First-principles data

We ran DFT-LDA on HgGa4Sb4Te (11-20) (R3m) (4.4 Å thick) and found that its electron affinity is 4.1 eV. When a 2D form of Bi3InSb2Te9 (Cm) (1 layer thick) is calculated with HSE06+D3(BJ) (remark: doubtful), the electron affinity is 4.4 eV. We ran HSE on the (11-20) surface of Eu2PBr (R-3m) (8.4 Å film) (remark: doubtful) and found that its electron affinity is 2.4 eV. When Fr2MoOCl5 (100) (I4mm) (3.6 Å thick) is calculated with BEEF-vdW, the electron affinity is 4.4 eV. When I substituting for Cl in a sheet of SbSeCl (1 in 12) is calculated with GGA-PBEsol (remark: doubtful), the electron affinity is 4.5 eV. We ran HSE on MgB2S4 (101) (I4/m) (12.3 Å thick) and found that its electron affinity is 3.4 eV. When a sheet of HfVSnS6 (Cm) (1 layer) is calculated with r2SCAN+rVV10, the electron affinity is 6.1 eV. We ran GGA-PBEsol on CdZn2O3 (110) (I4/mmm) (6.7 Å thick) and found that its electron affinity is 4.7 eV. We ran HSE06@PBE on TaNbO5 (010) (P21/m) (7.7 Å thick) and found that its electron affinity is 3.3 eV. We ran r²SCAN on Cs2BeO2 (010) (C2/m) (5.9 Å thick) and found that its electron affinity is 0.6 eV. When a 2D form of ScTl5S4 (C2/m) (1 layer thick) is calculated with TASK, the electron affinity is 2.7 eV. When BaCu2Te2 (010) (Pnma) (6.6 Å thick) is calculated with HSEsol, the electron affinity is 2.7 eV. When InAl3Sb4 (11-20) (R3m) (8.8 Å thick) is calculated with r²SCAN, the electron affinity is 4.0 eV. We ran HSE12s on a (100)-oriented film of Rb2CdF2Cl2 (with a thickness of about 9 Å, orientation given in the ordered crystal's own axes) and found that its electron affinity is 1.8 eV. When the (100) surface of Y3Sc2InN6 (C2/m) (10.0 Å film) is calculated with HSE12, the electron affinity is 1.8 eV. We ran HISS on Cs2NpBr6 (111) (Fm-3m) (12.7 Å thick) and found that its electron affinity is 3.6 eV. We ran r2SCAN+SOC on SrAg2GeS4 (001) (I222) (11.4 Å thick) and found that its electron affinity is 3.7 eV. When AgCd2GaSe4 (100) (I-42m) (12.0 Å thick) is calculated with HSE, the electron affinity is 4.8 eV. We ran r²SCAN on RaSnF6 (11-20) (R-3) (11.3 Å thick) and found that its electron affinity is 3.6 eV. We ran WC on the (010) surface of Cd2Zn3S5 (Cm) (5.8 Å film) and found that its electron affinity is 3.9 eV. We ran optB86b-vdW on the (110) surface of Ba2AuSb (Fm-3m) (14.3 Å film) and found that its electron affinity is 2.8 eV. When Ga4AlN3P2 (100) (C2) (7.7 Å thick) is calculated with r²SCAN (remark: doubtful: the cells may differ in a second way, such as a distortion that only some of them made, so their differences needn't come from the stated change), the electron affinity is 4.7 eV. We ran r²SCAN on CdZnS2 (010) (Pna21) (11.9 Å thick) and found that its electron affinity is 3.9 eV. When the (010) surface of NaSnF2Br (P21/m) (4.0 Å film) is calculated with HSE12s, the electron affinity is 1.7 eV.